Calculated properties

Crystal  Symmetry  Method  Density [g/cm³]  Mean distance to the nearest neighbour [Å]  Lattice constant a [Å]  Lattice constant c [Å]  Mean distance from the Ta site to its 6 nearest neighbours [Å]
hexagonal TaWSe2Te2  P-6m2  r²SCAN+D3(BJ)  9.096  2.665  3.474  13.59  2.759